{"compound": "4H-SiC", "space_group": "P63mc", "system": "O on C's site next to O on C's site", "method": "DFT (r2SCAN)", "metastable charge-state transition level (3+/2+) referenced to the VBM [eV]": -0.17, "metastable charge-state transition level (2+/+) referenced to the VBM [eV]": 2.07, "metastable charge-state transition level (+/0) referenced to the VBM [eV]": 1.82}
{"compound": "In2CuPS2", "space_group": "I-4m2", "system": "V_Cu defect", "method": "DD-RSH-CAM", "charge-state transition level (0/-) referenced to the VBM [eV]": 0.73, "charge-state transition level (0/-) under the CBM [eV]": 0.62}
{"compound": "NiCoSi(100) surface", "space_group": "Pnma", "system": "outermost layer Co, subsurface Ni", "method": "DFT (r2SCAN)", "workfunction [eV]": 4.41}
{"compound": "In3Ru(100) surface", "space_group": "P42/mnm", "system": "outermost layer a half-occupied layer of In, subsurface RuIn2, from the bulk band edges", "method": "hybrid DFT (HSE06)", "ionization potential [eV]": 4.14}
{"compound": "scandium trialuminide(10-11) surface", "space_group": "R-3m", "system": "outermost layer a half-occupied layer of ScAl, subsurface Sc", "method": "DFT (r2SCAN)", "workfunction [eV]": 3.79}
{"compound": "Bi5Y4Ca(001) surface", "space_group": "Immm", "system": "outermost layer a half-occupied layer of CaBi, subsurface Y", "method": "r²SCAN+rVV10", "surface energy γ [J/m2]": 0.91}
{"compound": "B-type yttrium sesquioxide", "system": "F_O defect, atomic position 4i: 0.03, 0, 0.66", "method": "r²SCAN with HSE06 band edges", "unpaired electron number in the q = +1 state": 0.00, "unpaired electron number in the q = 0 state": 1, "unpaired electron number in the q = -1 state": 0.00}
{"compound": "In0.867Y0.133N", "space_group": "P63mc", "system": "random alloy", "method": "hybrid DFT (HSE06)", "calculated band-gap energy (incl. SOC) [eV]": 1.17}
{"compound": "GaZn2Pt(10-12) surface", "space_group": "P63/mmc", "system": "outermost layer PtZn, subsurface Zn2Ga2", "method": "DFT (r2SCAN)", "outward displacement of the outermost Zn atoms relative to the slab centre [Å]": -0.46, "outward displacement of the outermost Pt atoms relative to the slab centre [Å]": -0.34}
{"compound": "4H-stannic sulfide", "system": "V_S defect, Wyckoff site 2a, x = 0, y = 0, z = 0.12", "method": "r²SCAN+rVV10 with HSE06 band edges", "remark": "further charges may be stable", "charge-state transition level (2+/+) referenced to the VBM [eV]": 1.22, "charge-state transition level (2+/+) under the CBM [eV]": 0.93, "charge-state transition level (+/0) referenced to the VBM [eV]": 1.34, "charge-state transition level (+/0) under the CBM [eV]": 0.81}
{"compound": "CaCu5-type Cu5La(10-11) surface", "system": "outermost layer Cu, subsurface Cu and LaCu2 and, on the other side, outermost layer Cu, subsurface LaCu2", "method": "DFT (r2SCAN)", "average surface energy [J/m2]": 1.37, "mean direction-averaged surface stress (tensile positive) [N/m]": 1.4}
{"compound": "Co2NbZr(100) surface", "space_group": "P21/m", "system": "outermost layer ZrNb, subsurface 2 Co", "method": "DFT (r2SCAN)", "atom-projected moment m of the Co atoms closest to the surface [μ_B]": 0.97}